DFT results

r2SCAN+rVV10 gives a shorted capacitor of tetragonal (P4mm) BaTiO3 (001) between Pt(001) electrodes (17 cation planes thick, ending in BaO, fcc Pt strained to fit the film, abrupt single-domain model, with La in place of all the outermost cations at its top interface, polarized away from the top interface) (remark: not checked against measurements) a top-interface CBO shift from the stoichiometric-interface value of 0.41 eV.
RPBE on r2SCAN+rVV10 geometries gives a short-circuited Pt(111)/Hf$_{0.5}$Zr$_{0.5}$O$_2$(111)/Pt(111) capacitor with the film in the ferroelectric Pca2_1 phase (6 cation planes thick, ordered alloy, fcc Pt strained to fit the film, abrupt single-domain model, polarization counted from cubic fluorite, with 1/2 O removed for each outermost cation at its top interface, polarized toward the top interface) (remark: not checked against measurements; an electrode reconstructed; an electrode reconstructed in the reference capacitor) a top-interface CBO shift from the stoichiometric-interface value of -0.21 eV.
r2SCAN+rVV10 gives a short-circuited TiN(111)/ZrO$_2$(001)/TiN(111) capacitor with a polar Pca2_1 film and Ti-terminated electrodes (8 cation planes thick, rock-salt TiN strained to fit the film, abrupt single-domain model, polarization counted from cubic fluorite, with 1/2 H added for each outermost cation at its top interface, polarized toward the top interface) (remark: not checked against measurements; a band edge is near the Fermi level in r2SCAN+rVV10, so carriers may spill into the film in the reference capacitor; electrons in the film probably pin an interface's barrier in the reference capacitor) a top-interface CBO shift from the stoichiometric-interface value of 0.39 eV.
RPBE on r2SCAN+rVV10 geometries gives a short-circuited TiN(111)/Hf$_{0.5}$Zr$_{0.5}$O$_2$(001)/TiN(111) capacitor with a polar Pca2_1 film and Ti-terminated electrodes (8 cation planes thick, ordered alloy, rock-salt TiN strained to fit the film, abrupt single-domain model, polarization counted from cubic fluorite, with Ta in place of all the outermost cations and 1/2 O added for each outermost cation at its top interface, polarized toward the top interface) (remark: not checked against measurements; the reference film became distorted at an interface) a top-interface CBO shift from the stoichiometric-interface value of 0.69 eV.
LDA on r2SCAN+rVV10 geometries predicts that a shorted capacitor of polar (Pca21) Hf0.5Zr0.5O2 (001) between Mo(110) electrodes (8 cation planes thick, ordered alloy, bcc Mo strained to fit the film, abrupt single-domain model, polarization counted from cubic fluorite, with Ta in place of all the outermost cations and 1/2 O added for each outermost cation at its top interface, polarized away from the top interface) (remark: not checked against measurements) has a top-interface CBO shift from the stoichiometric-interface value of 0.54 eV.
LDA on r2SCAN+rVV10 geometries predicts that the Pt(111)/w-AlN(0001)/Pt(111) capacitor in short circuit (8 cation planes thick, fcc Pt strained to fit the film, abrupt single-domain model, with 1/3 N added for each outermost cation at its top interface, polarized away from the top interface) (remark: not checked against measurements; an electrode reconstructed; an electrode reconstructed in the reference capacitor) has a top-interface CBO shift from the stoichiometric-interface value of -0.84 eV.
LDA on r2SCAN+rVV10 geometries gives a zero-bias MIM junction of FE Hf$_{0.5}$Zr$_{0.5}$O$_2$(001) (Pca2_1) with W(110) on both sides (8 cation planes thick, ordered alloy, bcc W strained to fit the film, abrupt single-domain model, polarization counted from cubic fluorite, with Zr in place of all the outermost cations at its top interface, polarized toward the top interface) (remark: not checked against measurements) a top-interface CBO shift from the stoichiometric-interface value of 0.07 eV.
PBEsol on r2SCAN+rVV10 geometries predicts that a slab of Pca2_1 Hf$_{0.5}$Zr$_{0.5}$O$_2$(001) in contact on both sides with the Si face of short-circuited CoSi$_2$(001) electrodes (8 cation planes thick, ordered alloy, fluorite-type CoSi2 strained to fit the film, abrupt single-domain model, polarization counted from cubic fluorite, with 1/2 O removed and 1/2 N added for each outermost cation at its top interface, polarized away from the top interface) (remark: not checked against measurements; the electrode is strained by up to 5.1%) has a top-interface CBO shift from the stoichiometric-interface value of -0.02 eV.
TASK on r2SCAN+rVV10 geometries gives a shorted capacitor of polar (Pca21) Hf0.5Zr0.5O2 (111) between Ru(0001) electrodes (6 cation planes thick, ordered alloy, hcp Ru strained to fit the film, abrupt single-domain model, polarization counted from cubic fluorite, with Zr in place of all the outermost cations at its top interface, polarized toward the top interface) (remark: not checked against measurements) a top-interface CBO shift from the stoichiometric-interface value of 0.07 eV.
LDA on r2SCAN+rVV10 geometries gives a short-circuited Ir(111)/Hf$_{0.5}$Zr$_{0.5}$O$_2$(111)/Ir(111) capacitor with the film in the ferroelectric Pca2_1 phase (6 cation planes thick, ordered alloy, fcc Ir strained to fit the film, abrupt single-domain model, polarization counted from cubic fluorite, with 1/2 O removed and 1/2 F added for each outermost cation at its top interface, polarized toward the top interface) (remark: not checked against measurements) a top-interface CBO shift from the stoichiometric-interface value of -0.21 eV.
PBEsol on r2SCAN+rVV10 geometries gives a shorted capacitor of wurtzite AlN (0001) between Ru(0001) electrodes (8 cation planes thick, hcp Ru strained to fit the film, abrupt single-domain model, with 1 N added for each outermost cation at its top interface, polarized toward the top interface) (remark: not checked against measurements; sensitive to the k-mesh in the reference capacitor) a top-interface CBO shift from the stoichiometric-interface value of 0.01 eV.
LDA on r2SCAN+rVV10 geometries predicts that the Mo(110)/w-Al$_{0.67}$Sc$_{0.33}$N(0001)/Mo(110) capacitor in short circuit (8 cation planes thick, ordered alloy with zigzag chains of the rarer cation, bcc Mo strained to fit the film, abrupt single-domain model, with Hf in place of all the outermost cations at its top interface, polarized toward the top interface) (remark: not checked against measurements) has a top-interface CBO shift from the stoichiometric-interface value of -0.40 eV.